Calculated properties

At the DFT-LDA level, a neutral sodium vacancy (VNa) (site 3 of 3) in Na₂SO₃ (P-3) (36-atom host supercell, chemical potentials taken from the elemental phases) (remark: doubtful: it includes the strain energy of another functional's geometry) shows a defect formation enthalpy ΔH_f of 3.99 eV. At the DFT (PBEsol) level, a neutral iodine vacancy (VI) (14-fold site) in InPb₂I₅ (Fmmm) (32-atom host supercell, chemical potentials taken from the elemental phases) shows a defect formation enthalpy ΔH_f of 2.25 eV. At the mBEEF level, neutral interstitial zinc (Znᵢ) in Cd₅ZnS₅Te (P3m1) (36-atom host supercell, chemical potentials taken from the elemental phases) (remark: doubtful: it includes the strain energy of another functional's geometry) shows a defect formation enthalpy ΔH_f of 1.85 eV. According to HSE06+D3(BJ), a neutral Se vacancy (site 4 of 4) in NbW2ReSe8 (Imm2) (24-atom cell, from the pure elements) (remark: doubtful: it includes the strain energy of another functional's geometry) has a defect formation enthalpy ΔH_f of 3.68 eV. At the DFT (PBEsol) level, a neutral gold-on-selenium antisite defect (AuSe) (next to 2 Cr and 1 Se) in CrAuSe₄ (P2/m) (24-atom host supercell, chemical potentials taken from the elemental phases) shows a defect formation enthalpy ΔH_f of 1.22 eV. According to DFT-LDA, a neutral rhodium vacancy (VRh) (13-fold site) in Rh₃Al (P4/mbm) (32-atom host supercell, Al-rich regime) (remark: doubtful: it includes the strain energy of another functional's geometry) has a defect formation enthalpy ΔH_f of 1.72 eV. According to HSE06 hybrid DFT, a neutral Nb vacancy in La3NbO7 (Cmcm) (44-atom cell, from the pure elements) (remark: doubtful: it includes the strain energy of another functional's geometry) has a defect formation enthalpy ΔH_f of 18.02 eV. At the HSE06+D3(BJ) level, a neutral Se vacancy (site 2 of 2) in AsSeS (P1) (36-atom cell, from the pure elements) (remark: doubtful: it includes the strain energy of another functional's geometry) shows a defect formation enthalpy ΔH_f of 0.41 eV. According to vdW-DF2, a neutral magnesium vacancy (VMg) (site 2 of 3) in ordered Mg₀.₆₂₅Zn₀.₃₇₅O (P2/m) (32-atom host supercell, chemical potentials taken from the elemental phases) (remark: doubtful: it includes the strain energy of another functional's geometry) has a defect formation enthalpy ΔH_f of 8.15 eV. According to DFT (PBEsol), a neutral tellurium vacancy (VTe) (8-fold site) in Ni₆AlTe₂ (Cm) (36-atom host supercell, chemical potentials taken from the elemental phases) has a defect formation enthalpy ΔH_f of 2.44 eV. At the PBEsol+D3 level, a neutral antimony-on-tellurium antisite defect (SbTe) (site 5 of 5) in ordered BiSbS₀.₅Te₂.₅ (Cm) (30-atom host supercell, chemical potentials taken from the elemental phases) (remark: doubtful: it includes the strain energy of another functional's geometry) shows a defect formation enthalpy ΔH_f of 0.63 eV. At the DFT (PBEsol) level, a neutral hydrogen vacancy (VH) in TbC₃O₆H₃ (R3m) (26-atom host supercell, chemical potentials taken from the elemental phases) shows a defect formation enthalpy ΔH_f of 2.08 eV. According to vdW-DF-C09, a neutral Pt vacancy in Ir3PtGe4 (Pm) (32-atom cell, from the pure elements) (remark: doubtful: it includes the strain energy of another functional's geometry) has a defect formation enthalpy ΔH_f of 1.45 eV. According to r2SCAN+D3(BJ)-ATM, a neutral rhodium-on-gallium antisite defect (RhGa) (5-fold site) in LaRhGa₃ (I4mm) (25-atom host supercell, chemical potentials taken from the elemental phases) has a defect formation enthalpy ΔH_f of -0.03 eV. At the PET-OMat-S+D3(BJ) (machine-learned potential) level, a neutral niobium vacancy (VNb) in NbSeBr₃ (P2/c) (40-atom host supercell, chemical potentials taken from the elemental phases) shows a defect formation enthalpy ΔH_f of 3.78 eV. At the DFT (PBEsol) level, a neutral Ni-on-Ir antisite (next to 10 Ir and 2 Ni) in Ir3Ni (Pmmm) (32-atom cell, Ir-rich) shows a defect formation enthalpy ΔH_f of 0.28 eV. At the r2SCAN meta-GGA level, a neutral selenium vacancy (VSe) (site 5 of 6) in ordered Cd₀.₈₇₅Zn₀.₁₂₅S₀.₂₅Se₀.₇₅ (Pm) (32-atom host supercell, chemical potentials taken from the elemental phases) shows a defect formation enthalpy ΔH_f of 3.14 eV. At the r2SCAN+rVV10 level, a neutral ruthenium-on-nickel antisite defect (RuNi) in BaNiRuGe₂ (I-4m2) (25-atom host supercell, chemical potentials taken from the elemental phases) shows a defect formation enthalpy ΔH_f of 0.20 eV. At the DFT (PBEsol) level, the neutral argon interstitial (Arᵢ) in Cu₂ZnGeS₂Se₂ (Fmm2) (40-atom host supercell, chemical potentials taken from the elemental phases) shows a defect formation enthalpy ΔH_f of 3.48 eV. According to PET-OMat-S (machine-learned potential), a neutral carbon vacancy (VC) (next to 4 Si) in SiC (Amm2) (48-atom host supercell, C-rich regime) has a defect formation enthalpy ΔH_f of 1.93 eV. According to vdW-DF-cx, a neutral bismuth vacancy (VBi) (site 1 of 3) in La₂RhAgBi₄ (P-4m2) (32-atom host supercell, chemical potentials taken from the elemental phases) (remark: doubtful: it includes the strain energy of another functional's geometry) has a defect formation enthalpy ΔH_f of 1.45 eV. At the HSE06+D3(BJ) level, a neutral N vacancy (site 1 of 3) in VS2N3Br2 (P-1) (32-atom cell, from the pure elements) (remark: doubtful: it includes the strain energy of another functional's geometry) shows a defect formation enthalpy ΔH_f of -0.65 eV. At the MS-B86bl level, a neutral tin vacancy (VSn) (next to 3 Si and 1 Sn) in ordered Sn₀.₁₈₇₅Ge₀.₀₆₂₅Si₀.₇₅ (Cm) (32-atom host supercell, chemical potentials taken from the elemental phases) (remark: doubtful: it includes the strain energy of another functional's geometry) shows a defect formation enthalpy ΔH_f of 0.45 eV. According to DFT (PBEsol), a neutral gallium-on-aluminum antisite defect (GaAl) in CoGa₄Al (I4/mcm) (24-atom host supercell, chemical potentials taken from the elemental phases) has a defect formation enthalpy ΔH_f of 0.15 eV.